First-principles data

ordered Sc2Se0.5S2.5, 2D form
functional: PBEsol0
remark: doubtful
ionization potential: 7.5 eV

Ba3O4Sn, 2D form, uniaxially strained by +1% along a shortest lattice vector
functional: PW91
remark: doubtful
ionization potential: 3.4 eV

Ga5InTe6, 2D form, biaxial in-plane strain ε = +1.2%
functional: LDA
ionization potential: 5.1 eV

SeTeZr, 2D form
functional: PBEsol
remark: doubtful
ionization potential: 5.6 eV

Cl2PSbSn2, 2D form, at the lattice parameters of Sn2AsPCl2
functional: HSE06@PBE
remark: doubtful
ionization potential: 5.1 eV

BiSb3Te6, 2D form
functional: PBE
ionization potential: 5.1 eV

WMoS4, sheet, +3% biaxial strain in its plane
functional: HSE06@PBE
ionization potential: 5.9 eV

ordered GeS0.5Se0.5, 2D form
functional: r2SCAN
ionization potential: 4.9 eV